{"compound": "Langmuir–Hinshelwood step cyclo[C(CH2)CHCHCHCH](a) + O(a) → cyclo[C(CH)CHCHCHCH](a) + OH(a) over Rh(100)", "method": "RPBE//rev-vdW-DF2", "remark": "not checked against measurements", "energy of reaction with all species adsorbed separately [eV]": 0.29}